Calculated properties

TASK gives N_O near the a-HfO₂/a-InGa₃Zn₂O₈ interface (6.4 Å into the amorphous InGa3Zn2O8 from interface 1, at a site bonded to 2 Ga + 1 In) (remark: one site in one model; shallow levels aren't counted) a stable charge with the Fermi level at the VBM of amorphous InGa3Zn2O8 of 1 e and a stable charge with the Fermi level at the CBM of amorphous InGa3Zn2O8 of -1 e.
HISS gives a regular O atom (as a self-trapping site) near the interface of amorphous Al2O3 on amorphous InGa3Zn2O8 (1.9 Å into the amorphous Al2O3 from interface 2, at a site bonded to 2 Al) (remark: one site in one model; shallow levels aren't counted) a stable charge with the Fermi level at the VBM of amorphous InGa3Zn2O8 of 2 e and a stable charge with the Fermi level at the CBM of amorphous InGa3Zn2O8 of 0.00 e.